When the etch step Br(g) → Br (on its neighbour Si), with the surface's Si-Si parted (the first reaction of Br• near the Si-Si dimer bond of (*Si)2(*SiF)SiF) on Si(100)-(2×1), with one F on each dimer atom (1.18 nm² cell) is calculated with r²SCAN+rVV10 (remark: this method missed its lab check on barriers; a barrierless path may exist; a lower path may exist; another bond may react more easily; its electronic state is in doubt; other bonds change too; semilocal DFT tends to lower or remove radicals' barriers; the etchant has already bound at the start; the path was followed in a higher electronic state; the saddle may be that of another motion; without the halogen atom's spin-orbit coupling), the TS energy relative to separated reactants is -1.05 eV. When the reaction Si-C + H2S → Si-SH + H-C of one molecule with one Si-C bond in hydrogen-free a-SiOC containing 9 at.% carbon (Si42C10O64 cell) (lowest found in a search over such bonds) is calculated with rev-vdW-DF2 on r²SCAN+rVV10 geometries (remark: barely checked against measurements; the glass is a bond-switching model; probably about 0.2 eV too low, to judge by coupled cluster on molecules), the transition state energy ETS (referenced to the free gas and pristine glass) is 1.46 eV. We ran rev-vdW-DF2 on r²SCAN+rVV10 geometries on the reaction B-O + HBr → B-Br + H-O of one molecule with one B-O bond in B/P co-doped amorphous silica (3 B and 2 P per 14 Si, Si28B6P4O75 supercell) (at one 1.37 Å bond picked for a low transition state, with the attacked B bonded to 3 O, and the leaving O to 1 B and 1 Si at an angle of 118° to the bond) (remark: barely checked against measurements; the glass is a bond-switching model; probably about 0.2 eV too low, to judge by coupled cluster on molecules; the attacked bond doesn't fully break) and found that its transition state energy ETS (referenced to the free gas and pristine glass) is 0.70 eV and its energy barrier relative to the most stable pre-reaction complex at the bond is 1.09 eV.